Within HSE06 ΔSCF on r2SCAN geometries, a F dopant on an O site paired with a Ge dopant on an Y site (FO–GeY) in cubic Y₂O₃ (charge -2, on the Y site with 6 O at 2.25 to 2.33 Å, atom: Ge with 2 O at 1.96 to 1.99 Å, part of the defect) (remark: such values missed their lab check) is found to have a Ge 2p core-level binding energy shift relative to substitutional Ge on the Y site in charge state +1 of -3.83 eV.
Be on a lattice site paired with Ge on a lattice site (BeC–GeC) in C in Fd3̄m, No. 227 (charge 0, atom: Ge with 6 C at 1.83 to 2.33 Å and 1 Be at 1.98 Å, part of the defect) was studied in r2SCAN ΔSCF (remark: such values missed their lab check; one k-point can split like atoms by about 0.3 eV), where its Ge 2p core-level binding energy shift relative to substitutional Ge on the C site in charge state 0 equals 0.42 eV, its Ge 2p BE shift due to initial-state effects, relative to the Ge-on-C defect at q = 0 equals 0.41 eV and its final-state contribution to the Ge 2p core-level shift relative to Ge on the C site in charge state 0 equals 0.01 eV.
A Ge atom (bonded to 4 Ge at 2.43 to 2.46 Å; 2.8 Å from the defect's centre; 8.0 Å into the Ge from the interface) at interstitial H (charge -1; 7.8 Å into the Ge from the interface) in a stack of GeO₂/Ge(001) was studied in PBEsol ΔSCF on HSE06 geometries (remark: atoms' shifts narrowly missed their lab check; one small model of the interface), where its change in the same atom's Ge 2p binding energy on introducing the defect equals -0.33 eV, its Ge 2p initial-state shift referenced to the same atom without the defect equals -0.29 eV and its final-state relaxation contribution to the Ge 2p BE shift vs. the same atom with no defect equals -0.04 eV.
A Ge atom (bonded to 2 Si at 2.41 to 2.53 Å and 1 Ge at 2.45 Å; 2.1 Å from the defect's centre; 6.3 Å into the Si0.5Ge0.5 from the interface) at a Ge vacancy (charge 0; 7.8 Å into the Si0.5Ge0.5 from the interface) in a stack of Si₀.₅Ge₀.₅ grown pseudomorphically on Si(001) was studied in r2SCAN ΔSCF on HSE06 geometries (remark: atoms' shifts narrowly missed their lab check; one small model of the interface), where its change in the same atom's Ge 2p binding energy on introducing the defect equals -0.23 eV.
Within PBEsol ΔSCF on r2SCAN geometries, a Ge dopant on an Al site paired with a Si dopant on an Al site (GeAl–SiAl) in wurtzite AlN (charge -2, atom: Ge with 3 N at 2.10 to 2.51 Å and 2 Al at 2.68 Å, part of the defect) (remark: such values missed their lab check) is found to have a Ge 2p core-level binding energy shift relative to substitutional Ge on the Al site in charge state +1 of -4.43 eV.
Within HSE06 ΔSCF on r2SCAN geometries, interstitial Ni in diamond-cubic Ge in Fd-3m (at the measured lattice, charge 0, atom: Ge with 1 Ni at 2.40 Å and 4 Ge at 2.44 to 2.51 Å, 2.4 Å from the defect) (remark: such values missed their lab check; one k-point can split like atoms by about 0.3 eV) is found to have a Ge 2p XPS chemical shift relative to the defect-free host of -0.08 eV.
A Ge dopant on an Al site paired with a Hf dopant on an Al site (GeAl–HfAl) in corundum (Al₂O₃) (charge -2, atom: Ge with 3 O at 2.04 Å and 1 Al at 2.46 Å, part of the defect) was studied in r2SCAN ΔSCF (remark: such values missed their lab check), where its Ge 2p core-level binding energy shift relative to substitutional Ge on the Al site in charge state +1 equals -5.05 eV, its Ge 2p BE shift due to initial-state effects, relative to the Ge-on-Al defect at q = +1 equals -4.36 eV and its final-state contribution to the Ge 2p core-level shift relative to Ge on the Al site in charge state +1 equals -0.69 eV.
Within HSE06 ΔSCF on r2SCAN geometries, a F dopant on an O site paired with a vacancy on the O sublattice (FO–VO) in quartz-type GeO₂ (charge -1, atom: Ge with 3 O at 1.78 to 1.79 Å and 1 Ge at 2.48 Å, 1.5 Å from the defect) (remark: such values missed their lab check) is found to have a Ge 2p XPS chemical shift relative to the defect-free host of -1.19 eV.
A Ge dopant on a Zr site paired with a Si dopant on a Zr site (GeZr–SiZr) in monoclinic ZrO₂ in P2₁/c, No. 14 (charge 0, atom: Ge with 5 O at 1.82 to 1.95 Å, part of the defect) was studied in PBEsol ΔSCF on r2SCAN geometries (remark: such values missed their lab check), where its Ge 2p core-level binding energy shift relative to substitutional Ge on the Zr site in charge state 0 equals 0.04 eV.